According to ωB97M-V/SMD//B3LYP-D4 with no outer waters, aqueous [In(HSO4)(H2O)5]²⁺ (octahedral, singlet, ligand bound by 1 sulfuryl O, protonated at sulfuryl O; ligand, in any protonation state: sulfate) has an E_HOMO of -11.376 eV, a lowest unoccupied molecular orbital (LUMO) energy (state may be diffuse) of -0.183 eV, a solvation energy from a continuum solvent model of -1082.4 kJ mol⁻¹ and a total dipole moment (COM origin) of 23.44 D.
According to ωB97M-V/SMD//B3LYP-D4 with no outer waters, aqueous-phase H3SiO4⁻ (singlet, protonated at O ×3; ligand, in any protonation state: silicate) has an E_HOMO of -9.673 eV, a lowest unoccupied molecular orbital (LUMO) energy (state may be diffuse) of 0.750 eV, a solvation energy from a continuum solvent model of -328.1 kJ mol⁻¹ and a total dipole moment (COM origin) of 2.56 D.
According to ωB97M-V/SMD//B3LYP-D4 with no outer waters, [Zr(NH2O)(OH)(H2O)5]²⁺(aq) (distorted dodecahedral, singlet, ligand bound by 1 O on N and 1 amine N; ligand, in any protonation state: hydroxylamine) has an E_HOMO of -10.428 eV, a lowest unoccupied molecular orbital (LUMO) energy (state may be diffuse) of 0.378 eV, a solvation energy from a continuum solvent model of -952.0 kJ mol⁻¹ and a total dipole moment (COM origin) of 11.70 D.
At the ωB97M-V/SMD//B3LYP-D4 with no outer waters level, [Ce(C2H3O2)(H2O)7]²⁺(aq) (tricapped trigonal prismatic, doublet, ligand bound by 2 carboxyl O; ligand, in any protonation state: acetate) shows an E_HOMO of -9.016 eV, a lowest unoccupied molecular orbital (LUMO) energy (state may be diffuse) of 0.239 eV, a solvation energy from a continuum solvent model of -938.1 kJ mol⁻¹ and a total dipole moment (COM origin) of 15.47 D.
At the ωB97M-V/SMD//B3LYP-D4 with no outer waters level, the aqueous [Mg(C2H4NO2)(H2O)4]⁺ ion (octahedral, singlet, ligand bound by 1 amine N and 1 carboxyl O; ligand, in any protonation state: glycinate) shows an E_HOMO of -9.960 eV, a lowest unoccupied molecular orbital (LUMO) energy (state may be diffuse) of 0.453 eV, a solvation energy from a continuum solvent model of -435.7 kJ mol⁻¹ and a total dipole moment (COM origin) of 21.77 D.
At the ωB97M-V/SMD//B3LYP-D4 with no outer waters level, aqueous [SnF(H2O)5]³⁺ (octahedral, singlet) shows an E_HOMO of -14.015 eV, a lowest unoccupied molecular orbital (LUMO) energy (state may be diffuse) of -0.958 eV, a solvation energy from a continuum solvent model of -2113.4 kJ mol⁻¹ and a total dipole moment (COM origin) of 14.28 D.
According to ωB97M-V/SMD//B3LYP-D4 with no outer waters, the aqueous [Au(C3H4N2)(H2O)]⁺ ion (linear, singlet, ligand bound by 1 ring N, protonated at ring N; ligand, in any protonation state: imidazole) has an E_HOMO of -9.497 eV, a lowest unoccupied molecular orbital (LUMO) energy (state may be diffuse) of 0.665 eV, a solvation energy from a continuum solvent model of -244.1 kJ mol⁻¹ and a total dipole moment (COM origin) of 2.06 D.
According to ωB97M-V/SMD//B3LYP-D4 with no outer waters, aqueous [VOF5]²⁻ (octahedral, singlet) has an E_HOMO of -11.093 eV, a lowest unoccupied molecular orbital (LUMO) energy (state may be diffuse) of -0.689 eV, a solvation energy from a continuum solvent model of -871.0 kJ mol⁻¹ and a total dipole moment (COM origin) of 3.13 D.
According to ωB97M-V/SMD//B3LYP-D4 with no outer waters, [Y(C5H7O2)(H2O)6]²⁺(aq) (dodecahedral, singlet, ligand bound by 2 carbonyl O; ligand, in any protonation state: acetylacetonate) has an E_HOMO of -8.902 eV, a lowest unoccupied molecular orbital (LUMO) energy (state may be diffuse) of 0.358 eV, a solvation energy from a continuum solvent model of -825.0 kJ mol⁻¹ and a total dipole moment (COM origin) of 10.38 D.
At the ωB97M-V/SMD//B3LYP-D4 with no outer waters level, [Co(C3H5NO2S)(H2O)3](aq) (octahedral, quartet, ligand bound by 1 amine N, 1 carboxyl O and 1 thiol S; ligand, in any protonation state: L-cysteinate) shows an E_HOMO of -7.823 eV, a lowest unoccupied molecular orbital (LUMO) energy (state may be diffuse) of 0.570 eV, a solvation energy from a continuum solvent model of -233.9 kJ mol⁻¹ and a net dipole moment of 20.52 D.
According to ωB97M-V/SMD//B3LYP-D4 with no outer waters, [Mo(H2PO4)(H2O)5]²⁺(aq) (octahedral, quartet, ligand bound by 1 phosphoryl O, protonated at phosphoryl O ×2; ligand, in any protonation state: phosphate) has an E_HOMO of -9.224 eV, a lowest unoccupied molecular orbital (LUMO) energy (state may be diffuse) of 0.320 eV, a solvation energy from a continuum solvent model of -988.3 kJ mol⁻¹ and a total dipole moment (COM origin) of 20.69 D.
According to ωB97M-V/SMD//B3LYP-D4 with no outer waters, aqueous [Ni(C7H4O3)(H2O)4] (octahedral, triplet, ligand bound by 1 carboxyl O and 1 phenolic O; ligand, in any protonation state: salicylate) has an E_HOMO of -7.855 eV, a lowest unoccupied molecular orbital (LUMO) energy (state may be diffuse) of 0.586 eV, a solvation energy from a continuum solvent model of -213.8 kJ mol⁻¹ and a net dipole moment of 16.46 D.